DFT results

formula  case  theory  zirconium–silicon distance [Å]  distance from the Zr centre to the nearest ligand N atom [Å]  longest Zr–N distance from the central atom to a ligand [Å]  smallest ∠(N–Zr–N) [degrees]  maximum N-Zr-N angle [degrees]  min ∠N-Zr-Si [degrees]
gaseous Zr(SiH3)(NMe2)3⁻  doublet, anion of: tris(dimethylamido)(silyl)zirconium  ωB97X-D3(BJ)  2.738  2.092  2.108  106  115  101